Simulation summary

Formula	Symmetry	Case	Method	Remark	Result
Ag₂S₄SiSr	No. 23	Cd_Ag defect	hybrid DFT (HSE06)	-	transition level ε(+1/0) measured from the VBM 1.15 eV; transition level ε(+1/0) measured down from the CBM 0.56 eV; transition level ε(0/-1) measured from the VBM 1.17 eV; transition level ε(0/-1) measured down from the CBM 0.53 eV
Sr2ZnP2	Ibam	Cr on Zn's site	r2SCAN+rVV10 with HSE06 band edges	further charges may be stable	transition level ε(+2/+1) measured from the VBM 0.37 eV; transition level ε(+2/+1) measured down from the CBM 1.03 eV; transition level ε(+1/0) measured from the VBM 0.65 eV; transition level ε(+1/0) measured down from the CBM 0.75 eV; transition level ε(0/-1) measured from the VBM 1.02 eV; transition level ε(0/-1) measured down from the CBM 0.38 eV
TmSb	Fm-3m	(111) surface, ending in half a plane of Tm over Sb	r2SCAN+rVV10	-	vacuum work function 2.47 eV
Ge3TeSe2	P3m1	Co on Ge's site, site 1b at 1/3 2/3 0.32, in the growth that favours it most	r2SCAN+rVV10 with HSE06 band edges	-	defect formation energy at mid-gap 0.91 eV
orthorhombic lanthanum borate	-	(100) surface plane, BO₃ termination above 2 La, from the bulk band edges	DFT (r2SCAN)	-	IP 6.26 eV
ScV0.25As0.75O4	I41/amd	random alloy	DFT (r2SCAN)	-	formation enthalpy -2.64 eV/atom
K3GdAs2S8	C2/c	(010) surface, ending in half a plane of K over KS2, from the bulk band edges	hybrid DFT (HSE06)	-	IP 5.20 eV
Cu3Sb0.25As0.75S4	I-42m	random alloy	hybrid DFT (HSE06)	-	computed Eg 0.65 eV
BaSr2TiO5	Immm	(001) surface, ending in Sr over 2 O	DFT (r2SCAN)	-	surface relaxation Δz of the outer Sr atoms (relative to the slab center, outward positive) -0.19 angstrom
Al₅C₃N	No. 186	(21-30) surface plane, Al₃CN termination above Al₄C₄, from the bulk band edges	DFT (r2SCAN)	-	IP 4.32 eV
Sr7Mn4O12	P21/c	(010) surface, ending in O over O, SrMn and O	r2SCAN+U	-	position of filled surface states above the valence band edge 0.10 eV; energy separation of unfilled surface states below the conduction-band bottom 1.52 eV; direction-averaged surface stress (tensile positive) -1.3 N/m
In4SbAs3	P-43m	(100) surface, ending in half a plane of SbAs over 2 In	r2SCAN+rVV10	-	specific surface energy 0.78 J m-2
O₈P₂SrTi	No. 12	(001) surface plane, a half-occupied layer of Sr termination above O, from the bulk band edges	DFT (r2SCAN)	-	electron affinity χ 1.69 eV
InNa₃Se₆Tm₂	No. 12	-	r2SCAN+rVV10	-	dNN(In–Se) 2.78 angstrom; dNN(Tm–Se) 2.82 angstrom; dNN(Na–Se) 2.97 angstrom
NbO₄Ti	No. 8	-	DFT (r2SCAN)	-	dNN(Nb–O) 1.89 angstrom; dNN(Ti–O) 1.91 angstrom
Sr4SeS3	C2/m	Se vacancy	r2SCAN+rVV10 with HSE06 band edges	further charges may be stable	unpaired-spin count for q = +2 0.00; unpaired-spin count for q = +1 1; unpaired-spin count for q = 0 0.00
GeIn₇IrO₈	No. 216	V_Ir defect	r2SCAN with HSE06 band edges	-	transition level ε(+2/+1) measured from the VBM 0.11 eV; transition level ε(+2/+1) measured down from the CBM 1.27 eV; transition level ε(+1/0) measured from the VBM 1.38 eV; transition level ε(+1/0) measured down from the CBM 0.01 eV
As₃Ga₅Se₃	No. 25	Si_Ga defect, at (0, 0.34, 0.01), Wyckoff 2g, synthesis conditions most conducive to this defect	r2SCAN+rVV10 with HSE06 band edges	-	defect formation energy at mid-gap 0.58 eV
orthorhombic beryllium silicon nitride	-	(010) surface plane, BeSiN₂ termination above BeSiN₂	DFT (r2SCAN)	-	surface relaxation Δz of the outer N atoms (relative to the slab center, outward positive) -0.02 angstrom; surface relaxation Δz of the outer Si atoms (relative to the slab center, outward positive) -0.24 angstrom; surface relaxation Δz of the outer Be atoms (relative to the slab center, outward positive) -0.19 angstrom
Au₂BaSe₂	No. 141	(001) surface plane, a half-occupied layer of Au termination above Se, from the bulk band edges	r2SCAN+rVV10	-	electron affinity χ 3.03 eV
Al₃NiZr₂	No. 166	(01-12) surface plane, Zr termination above 2 Al and, on the other side, NiAl termination above Zr	DFT (r2SCAN)	-	mean specific surface energy 2.07 J m-2; mean tensile surface stress τ (in-plane average) 1.5 N/m
DyNaSe₂	No. 166	As_Se defect	r2SCAN+rVV10 with HSE06 band edges	further charges may be stable; 4f levels left out	transition level ε(0/-1) measured from the VBM 1.03 eV; transition level ε(0/-1) measured down from the CBM 1.59 eV
YPtSb (yttrium platinum antimonide)	No. 216	(311) surface plane, Pt termination above Sb and, on the other side, Y termination above Sb	DFT (r2SCAN)	-	mean specific surface energy 1.46 J m-2; mean tensile surface stress τ (in-plane average) 0.5 N/m
orthorhombic BaCu₂Se₂	-	V_Se defect, on the 4c site with fractional coordinates (0.34, 0.25, 0.46)	r2SCAN with HSE06 band edges	-	transition level ε(+2/0) measured from the VBM 0.35 eV; transition level ε(+2/0) measured down from the CBM 1.34 eV; transition level ε(0/-1) measured from the VBM 1.40 eV; transition level ε(0/-1) measured down from the CBM 0.28 eV; transition level ε(-1/-2) measured from the VBM 1.66 eV; transition level ε(-1/-2) measured down from the CBM 0.03 eV
diamond (carbon)	-	Al_C-Si_C complex	hybrid DFT (HSE06)	-	metastable transition level ε(-1/-2) measured from the VBM 5.26 eV; metastable transition level ε(-1/-2) measured down from the CBM 0.04 eV; metastable transition level ε(-2/-3) measured from the VBM 5.24 eV; metastable transition level ε(-2/-3) measured down from the CBM 0.07 eV
Ba₃CCl₄O₃	No. 62	(010) surface plane, Cl termination above Ba and O	DFT (r2SCAN)	-	surface relaxation Δz of the outer Cl atoms (relative to the slab center, outward positive) 0.26 angstrom
In₃Sn₃Y₁₀	No. 189	(10-11) surface plane, Y termination above In, Y, YSn, Y, In, Y, Y and Sn and, on the other side, Y termination above YSn	DFT (r2SCAN)	-	mean specific surface energy 1.17 J m-2; mean tensile surface stress τ (in-plane average) 0.7 N/m
NdPt2	Fd-3m	(331) surface, ending in Pt over Nd	DFT (r2SCAN)	-	vacuum work function 3.62 eV
low quartz (silica)	-	Mg_Si-Cuᵢ complex	DFT (r2SCAN)	Mg_Si–Cu_i can rearrange into a lower defect	complex binding energy for (Mg_Si-Cuᵢ)⁻¹ formed from Mg_Si⁻² + Cuᵢ⁺¹ (positive if bound) 2.91 eV
(InₓSc₁₋ₓ)₂O₃ (x = 0.625)	No. 206	randomly substituted solid solution	DFT (r2SCAN)	-	cell volume per atom 12.7 Å³/atom
B₂CeClO₄	No. 2	(010) surface plane, Cl termination above Ce, O and O, from the bulk band edges	hybrid DFT (HSE06)	-	electron affinity χ 2.44 eV
weberite strontium pyroantimonate	-	(001) surface plane, a half-occupied layer of O termination above a half-occupied layer of Sr₂Sb₂, a half-occupied layer of O and O	DFT (r2SCAN)	-	surface relaxation Δz of the outer O atoms (relative to the slab center, outward positive) 0.11 angstrom